adsorbed Al(CH3)2Cl → adsorbed Al(CH3)2 + adsorbed Cl on θ-CuAl2(101) with Al/Cu termination | rev-vdW-DF2 | dTS(Al-Cl), breaking bond: 3.29 Å | TS imaginary mode frequency with a frozen slab (absolute value): 51 cm^-1 | Bader charge on the adsorbate in the transition state (net): -0.24 e | ZPE difference between transition state and initial state: -0.02 eV
cleavage of AlCl2I* into AlClI* + Cl* on a D0₂₃ ZrAl3(110) slab terminated by Al | rev-vdW-DF2 | dTS(Al-Cl), breaking bond: 2.99 Å | TS imaginary mode frequency with a frozen slab (absolute value): 75 cm^-1 | Bader charge on the adsorbate in the transition state (net): -1.44 e | ZPE difference between transition state and initial state: -0.01 eV
Al(CH3)2Cl* → Al(CH3)2* + Cl* on Al-precovered Al/Sc-terminated Al3Sc(111) (16.4 Al/nm²), 1.16 nm² cell | rev-vdW-DF2 (remark: the surface itself rearranges) | dTS(Al-Cl), breaking bond: 3.20 Å | TS imaginary mode frequency with a frozen slab (absolute value): 47 cm^-1 | Bader charge on the adsorbate in the transition state (net): -0.56 e | ZPE difference between transition state and initial state: -0.02 eV